Computed values

PET-OMat-S+D3(BJ) (machine-learned potential) gives ScCu2GaO4 in P-3m1 a bulk elastic modulus of 146 GPa.